Calculated properties

| crystal | case | functional | remark | mean static electronic polarizability ⟨α⟩ [Å^3] |
|---|---|---|---|---|
| gaseous TaO(OMe)2 | name: dimethoxooxotantalum | ωB97M-V without VV10//ωB97X-D3(BJ) | not checked against measurements | 12.2 |
| gaseous SnMe3Ph | name: trimethyl(phenyl)tin | ωB97M-V without VV10//ωB97X-D3(BJ) | not checked against measurements | 22.1 |
| gaseous Ti(OH)4 | name: tetrahydroxotitanium | ωB97M-V without VV10//ωB97X-D3(BJ) | not checked against measurements | 8.00 |
| gaseous HfHF | name: fluorohydridohafnium | ωB97M-V without VV10//ωB97X-D3(BJ) | not checked against measurements; spin-contaminated | 10.6 |
| gaseous BMe2(NMe2) | name: (dimethylamino)dimethylborane | ωB97M-V without VV10//ωB97X-D3(BJ) | not checked against measurements | 11.3 |
| gaseous Ca(O2CH) | name: (formato)calcium | ωB97M-V without VV10//ωB97X-D3(BJ) | not checked against measurements | 20.0 |
| gaseous ZrCpMe3 | name: (cyclopentadienyl)trimethylzirconium | ωB97M-V without VV10//ωB97X-D3(BJ) | not checked against measurements | 20.1 |
| gaseous Co(PF3)3 | name: tris(trifluorophosphine)cobalt | ωB97M-V without VV10//ωB97X-D3(BJ) | not checked against measurements | 15.4 |
| gaseous IrMe(CO)4 | name: tetracarbonyl(methyl)iridium | ωB97M-V without VV10//ωB97X-D3(BJ) | not checked against measurements | 16.6 |
| gaseous Al(nPr)Cl2 | name: dichloro(propyl)aluminium | ωB97M-V without VV10//ωB97X-D3(BJ) | not checked against measurements | 13.2 |
| gaseous GaCl2(dmae) | name: dichloro(2-dimethylaminoethoxo)gallium | ωB97M-V without VV10//ωB97X-D3(BJ) | not checked against measurements | 16.6 |
| gaseous IrCl2(OH) | name: dichloro(hydroxo)iridium | ωB97M-V without VV10//ωB97X-D3(BJ) | not checked against measurements; a ground state's spin is unsure | 11.0 |
| gaseous SnCl2(OMe) | name: dichloro(methoxo)tin | ωB97M-V without VV10//ωB97X-D3(BJ) | not checked against measurements | 13.2 |
| gaseous Ta(NtBu)(NH2)2 | name: diamido(tert-butylimido)tantalum | ωB97M-V without VV10//ωB97X-D3(BJ) | not checked against measurements | 18.9 |
| gaseous MoO2Cl(OH) | name: chloro(hydroxo)dioxomolybdenum | ωB97M-V without VV10//ωB97X-D3(BJ) | not checked against measurements | 9.17 |
| gaseous Sc(OH) | name: hydroxoscandium | ωB97M-V without VV10//ωB97X-D3(BJ) | not checked against measurements; spin-contaminated | 15.8 |
| gaseous CH2BrI | name: bromoiodomethane | ωB97M-V without VV10//ωB97X-D3(BJ) | not checked against measurements | 10.5 |
| gaseous Hf(OH)3 | name: trihydroxohafnium | ωB97M-V without VV10//ωB97X-D3(BJ) | not checked against measurements | 9.58 |
| gaseous Pd(O2CH) | name: (formato)palladium | ωB97M-V without VV10//ωB97X-D3(BJ) | not checked against measurements | 6.46 |
| gaseous FeCpH(CO) | name: carbonyl(cyclopentadienyl)hydridoiron | ωB97M-V without VV10//ωB97X-D3(BJ) | not checked against measurements | 14.6 |
| gaseous WCl6 | name: tungsten hexachloride | ωB97M-V without VV10//ωB97X-D3(BJ) | not checked against measurements | 21.4 |
| gaseous CuCl(PH3) | name: chloro(phosphine)copper | ωB97M-V without VV10//ωB97X-D3(BJ) | not checked against measurements | 9.84 |
| gaseous AuCl | name: gold monochloride | ωB97M-V without VV10//ωB97X-D3(BJ) | not checked against measurements | 6.71 |
| gaseous CdH | name: cadmium monohydride | ωB97M-V without VV10//ωB97X-D3(BJ) | not checked against measurements | 7.51 |